Calculated properties

DFT (LDA) run on MgTi2Rh intermetallic (#99), at p = 6 GPa finished: volume = 15.1 Å³ per atom
DFT-r2SCAN run on Sc6SiGe2Se3 (C2/m) finished: volume = 20.8 Å³ per atom
DFT-PBEsol run on Co2FeSn intermetallic (#123) finished: volume = 12.9 Å³ per atom
rMS-RPBEl run on B2 Ga1 N3 (#156) finished: volume = 7.7 Å³ per atom